DFT results

According to PBEsol, ordered Zn0.5Hg0.5Se0.5Te0.5 [R3m] has a lowest zone-center optical phonon frequency (negative if imaginary) of 26.08 cm⁻¹.
At the r2SCAN level, CaBe2As2 [P-3m1] shows a lowest zone-center optical phonon frequency (negative if imaginary) of 93.97 cm⁻¹.
At the MACE-MPA-0 (machine-learned potential) level, FeCoNi [P3m1] shows a lowest zone-center optical phonon frequency (negative if imaginary) of 94.51 cm⁻¹.
At the MACE-MPA-0 (machine-learned potential) level, HfGeO4 [P21/c] shows a lowest zone-center optical phonon frequency (negative if imaginary) of 70.07 cm⁻¹.
At the MACE-MPA-0 (machine-learned potential) level, ordered Zn0.25Hg0.75Te [Cm] shows a lowest zone-center optical phonon frequency (negative if imaginary) of 20.09 cm⁻¹.
At the PET-OMat-S (machine-learned potential) level, Sn2CGe [P-4m2] (at 6 GPa) shows a lowest zone-center optical phonon frequency (negative if imaginary) of 64.33 cm⁻¹.
At the PBEsol level, h-ScN [P63/mmc] shows a lowest zone-center optical phonon frequency (negative if imaginary) of 240.8 cm⁻¹.
At the GFN1-xTB (tight binding) level, ordered Sn0.25Si0.75 [R3m] shows a lowest zone-center optical phonon frequency (negative if imaginary) of 57.66 cm⁻¹.